[r2SCAN+rVV10] SrCu2Sn2Te4 in Cm: density = 5.87 g/cm³, energy above competing phases = 64 meV/atom, cohesive energy = 3.53 eV/atom
[r2SCAN+U] vanadium molybdenum oxide (V2Mo2O11) in C2/m: density = 3.75 g/cm³, energy above competing phases = 107 meV/atom, states at Fermi level = 0.10 per eV per atom
[r2SCAN+rVV10] Be2PH in Pmc2_1: density = 1.87 g/cm³, energy above competing phases = 19 meV/atom, cohesive energy = 3.64 eV/atom
[DFT-r2SCAN] tin bismuth antimonide (SnBi2Sb2) in P-3m1: density = 8.18 g/cm³, energy above competing phases = 62 meV/atom, cohesive energy = 2.54 eV/atom, states at Fermi level = 0.35 per eV per atom
[DFT-r2SCAN] thallium(I) metaphosphate in P2_12_12_1: density = 5.80 g/cm³, energy above competing phases = -102 meV/atom, cohesive energy = 4.79 eV/atom
[DFT-r2SCAN] Pt2Au4Ga intermetallic in Cmmm: density = 17.96 g/cm³, energy above competing phases = 69 meV/atom, cohesive energy = 4.14 eV/atom, states at Fermi level = 0.22 per eV per atom
[DFT-r2SCAN] W2C in Pbcn: density = 16.89 g/cm³, energy above competing phases = 110 meV/atom, cohesive energy = 7.86 eV/atom, states at Fermi level = 0.45 per eV per atom [measured: W2C (hexagonal): cohesive energy 8.44 eV per atom (atomization energy from thermochemical data at 298 K); W2C (phase not stated): density 17.15 g/cm³ (given as specific gravity)]
[DFT-r2SCAN] magnesium zinc fluoride (Mg2ZnF6) in Pnnm: density = 3.80 g/cm³, energy above competing phases = 2 meV/atom, cohesive energy = 4.55 eV/atom
[DFT-PBEsol] nickel beryllium silicide (Ni4Be3Si2) in R-3m: density = 5.84 g/cm³, energy above competing phases = 29 meV/atom, states at Fermi level = 0.43 per eV per atom
[r2SCAN+U] nickel(II) dichromate in I4_1/a: density = 2.58 g/cm³, energy above competing phases = 44 meV/atom
[DFT-r2SCAN] scheelite-type hafnium(IV) silicate: density = 7.71 g/cm³, energy above competing phases = 71 meV/atom, cohesive energy = 7.11 eV/atom [measured: density 7.76 g/cm³ (scheelite type)]
[r2SCAN+rVV10] zinc tin telluride (Zn2Sn3Te5) in R3m: density = 6.01 g/cm³, energy above competing phases = 32 meV/atom, cohesive energy = 2.95 eV/atom
[DFT-r2SCAN] ScTaB4 in P6/mmm: density = 7.90 g/cm³, energy above competing phases = 11 meV/atom, cohesive energy = 7.03 eV/atom, states at Fermi level = 0.13 per eV per atom
[DFT-r2SCAN] thallium lanthanum molybdenum oxide (TlLaMo2O8) in I-4: density = 5.97 g/cm³, energy above competing phases = 22 meV/atom, cohesive energy = 5.76 eV/atom
[r2SCAN+rVV10] AgBi3 intermetallic in Imm2: density = 10.61 g/cm³, energy above competing phases = 164 meV/atom, cohesive energy = 2.54 eV/atom, states at Fermi level = 0.43 per eV per atom
[r2SCAN+U] bismuth manganese hafnium oxide (Bi2MnHfO6) in R3: density = 8.80 g/cm³, energy above competing phases = 45 meV/atom